DFT results

| compound | space group | case | method | remark | result |
|---|---|---|---|---|---|
| dissociation of adsorbed CHCHCHCHCC into adsorbed CHCCHCHCC and H on Mo(110) | - | - | r2SCAN+rVV10//rev-vdW-DF2 | not checked against measurements | reaction energy (each species adsorbed separately) -0.95 eV |
| polar orthorhombic (Pca21) ZrO2 with Mg on 3.12% of the cation sites and compensating vacancies on 1.56% of the O sites | - | (111) film at -2% biaxial strain, one quasi-random Zr31MgO63 cell | LDA | not checked against measurements | mean static permittivity (at fixed strain) 23.8; static permittivity normal to the film (at fixed strain) 25.1; mean optical permittivity 5.41; static permittivity along the long axis a (at fixed strain) 20.0; static permittivity along b (at fixed strain) 24.6; static permittivity along the polar axis c (at fixed strain) 26.9 |
| GaN | No. 186 | germanium on a gallium site at an I2-type (0001) stacking fault, charge +1 | PBEsol on r2SCAN geometries | not checked against measurements | segregation energy (on the site nearest the fault plane, negative if bound, from the side of the polar fault on which the guest's energy is lower) 0.098 eV; segregation energy (on the lowest site near the fault, negative if bound, from the side of the polar fault on which the guest's energy is lower) 0.006 eV |
| MgO | No. 225 | K on the Mg site (K<sub>Mg</sub>) | r2SCAN | - | unpaired electrons (charge 0) 1; unpaired electrons (charge -1) 0.0 |
| monoclinic HfO2(001) on amorphous SiO2 | - | Hf atom (bonded to 6 O at 1.94 to 2.58 Å; 2.3 Å from the defect's centre; 1.0 Å into the monoclinic HfO2 from the interface) at an O vacancy (charge 0; 2.6 Å into the monoclinic HfO2 from the interface) in a stack | r2SCAN ΔSCF on HSE06 geometries | atoms' shifts narrowly missed their lab check; one small model of the interface; the frozen core made Hf's shifts 21% too large in test molecules | core-level Hf 4f binding-energy shift (relative to the same atom without the defect) -0.45 eV |
| isolated neutral Ta–Re diatomic system | - | lowest electronic state found, head-on collision, by centre-of-mass energy | scalar-relativistic r2SCAN | not checked against measurements; lacks spin-orbit coupling, which matters here | distance of closest approach (at 1 eV) 1.677 Å; distance of closest approach (at 3 eV) 1.637 Å; distance of closest approach (at 10 eV) 1.537 Å; distance of closest approach (at 30 eV) 1.391 Å; distance of closest approach (at 100 eV) 1.183 Å |
| HBr on the (101) face of low-cristobalite SiO<sub>2</sub> bearing 4.9 single silanol groups per nm² | - | coverage 0.61 per nm², intact | ωB97M-V//r2SCAN+rVV10 | the same calculation in r2SCAN+rVV10 missed its lab check | adsorption energy (negative if bound) -0.27 eV |
| O3 adsorbed on fluorinated monoclinic HfO2(-111), with 18.3 F per nm² | - | coverage 0.76 per nm², intact | RPBE-D3//r2SCAN+rVV10 | not checked against measurements; the surface is metastable, as it has a lower form | adsorption energy (negative if bound) -0.03 eV |